DFT results

| Crystal | Symmetry | Case | Theory | Result |
|---|---|---|---|---|
| La₂CoNiCu₂Si₄ | P2₁/m | SL with (m, n) = (2, 2) | DFT-PBEsol | volume 16 Å³ per atom |
| Sn3Pb3SeSTe4 | P1 | 2 + 2 superlattice | BEEF-vdW | mean electron effective mass 0.19 electron masses |